Crystal & Case & Functional & Remark & Quadrupole coupling C_Q of ¹⁷O [MHz] \\
\hline
amorphous oxide of Ga and Zn in the atomic ratio 5:1 & O atom (bonded to 3 Ga; 2.41 Å from the defect) at an O vacancy holding one H (charge -1; as H on metal; the missing O was bonded to 3 Ga; nearest metals Ga at 1.6 Å, Ga at 1.8 Å, Ga at 2.1 Å, Ga at 3.4 Å and Ga at 3.4 Å) & HSE06 on r²SCAN geometries & such values missed their lab check; a learned potential made the glass; metals trap two of the electrons, and in HSE06 such forms are almost never as stable as charge +1 & 4.32 \\
InGaZnO₄ (amorphous, quench rate = 270 K/ps) & O atom (bonded to 2 In and 1 Zn; 3.32 Å from the defect) at interstitial H (charge +1; as a hydroxyl; nearest metals Zn at 2.3 Å, In at 2.5 Å, Zn at 2.8 Å, In at 2.9 Å and Zn at 3.1 Å) & HSE06 on r²SCAN geometries & such values missed their lab check; a learned potential made the glass & 5.28 \\
amorphous 3:1:2 indium-gallium-zinc oxide & O atom (bonded to 2 In and 1 Zn at 1.91 to 2.11 Å), no defects, quench #5 & LAK on r²SCAN geometries & such values missed their lab check; a learned potential made the glass & 5.18 \\
amorphous 1:3:6 indium-gallium-zinc oxide & O atom (bonded to 1 Ga and 3 Zn; 3.58 Å from the defect) at an O vacancy holding two H (charge +2; as one H on metal and a hydroxyl; the missing O was bonded to 1 In, 1 Ga and 2 Zn; nearest metals Ga at 1.9 Å, Zn at 2.0 Å, Zn at 2.2 Å, In at 3.1 Å and Ga at 3.5 Å) & HSE06 on r²SCAN geometries & such values missed their lab check; a learned potential made the glass; the sign means little, as η is near 1 & 3.44 \\